Computed values

We ran DFT (r2SCAN) on Rh$_{3}$Pd$_{2}$B$_{2}$ (C2/m) and found that its relative change in magnetic moment per unit volumetric strain, (dM/M)/(dV/V) is 10.2 and its K is 213 GPa.
When V$_{2}$MnFeIr$_{2}$Al$_{2}$ (P-4m2) is calculated with DFT (r2SCAN), the relative change in magnetic moment per unit volumetric strain, (dM/M)/(dV/V) is 2.53 and the K is 228 GPa.
When BaMn$_{2}$Ga$_{9}$ (P6/mmm) is calculated with DFT (r2SCAN), the relative change in magnetic moment per unit volumetric strain, (dM/M)/(dV/V) is 1.64 and the K is 59.1 GPa.
When Sc$_{8}$Ni$_{3}$ (C2/m) is calculated with DFT (r2SCAN), the relative change in magnetic moment per unit volumetric strain, (dM/M)/(dV/V) is 8.71 and the K is 77.0 GPa.
When Nb$_{5}$Te$_{8}$ (C2/m) is calculated with r²SCAN+rVV10, the relative change in magnetic moment per unit volumetric strain, (dM/M)/(dV/V) is 1.40 and the K is 62.7 GPa.
When La$_{2}$Co$_{4}$Ge$_{3}$Sb (P4mm) is calculated with DFT (r2SCAN), the relative change in magnetic moment per unit volumetric strain, (dM/M)/(dV/V) is 1.85 and the K is 100 GPa.
We ran DFT (r2SCAN) on Mn$_{2}$Fe$_{3}$Zn (P4/mmm) and found that its relative change in magnetic moment per unit volumetric strain, (dM/M)/(dV/V) is 0.66 and its K is 119 GPa.
We ran DFT (r2SCAN) on ScTiSb (P4/nmm) and found that its relative change in magnetic moment per unit volumetric strain, (dM/M)/(dV/V) is 2.54 and its K is 94.5 GPa.
We ran DFT (r2SCAN) on Zr5Fe2 (C2/c) and found that its relative change in magnetic moment per unit volumetric strain, (dM/M)/(dV/V) is 14.4 and its K is 94.2 GPa.
When FeCo2 (P4/mmm) is calculated with DFT (r2SCAN), the relative change in magnetic moment per unit volumetric strain, (dM/M)/(dV/V) is 0.38 and the K is 200 GPa.
We ran DFT (r2SCAN) on MgCoNiSn (F-43m) and found that its relative change in magnetic moment per unit volumetric strain, (dM/M)/(dV/V) is 0.90 and its K is 118 GPa.
When TaV$_{3}$Mn$_{4}$ (Pmmm) is calculated with DFT (r2SCAN), the relative change in magnetic moment per unit volumetric strain, (dM/M)/(dV/V) is 2.67 and the K is 89.4 GPa.
When Ti$_{3}$Rh$_{2}$Ir (P4/mmm) is calculated with DFT (r2SCAN), the relative change in magnetic moment per unit volumetric strain, (dM/M)/(dV/V) is 3.42 and the K is 210 GPa.
When CeNiSi (I41md) is calculated with DFT (r2SCAN), the relative change in magnetic moment per unit volumetric strain, (dM/M)/(dV/V) is 4.84 and the K is 92.8 GPa.
We ran DFT (r2SCAN) on BaMgRhGa$_{2}$ (P4/mmm) and found that its relative change in magnetic moment per unit volumetric strain, (dM/M)/(dV/V) is 3.76 and its K is 64.9 GPa.
When Ca$_{2}$La$_{7}$ (P-31m) is calculated with DFT (r2SCAN), the relative change in magnetic moment per unit volumetric strain, (dM/M)/(dV/V) is 1.30 and the K is 21.8 GPa.